Simulation summary

Crystal  Space group  Case  Theory  Result
cubic NaTl2LuF6  Fm-3m  -  DD-RSH-CAM with spin-orbit coupling  computed DD-RSH-CAM E_g(min. direct) − E_g(fundamental) 0.00 eV
trigonal Mo3SbTe5  P-3m1  -  r2SCAN+D4  net spin moment 0.0 μ_B/atom
orthorhombic FeNiAs2  Pmc21  NM calculation  DFT-r2SCAN  computed band gap E_g 0.0 eV
tetragonal cadmium germanium nitride (CdGeN2)  I-42d  -  an optimally tuned hybrid with spin-orbit coupling  computed band gap E_g 2.1 eV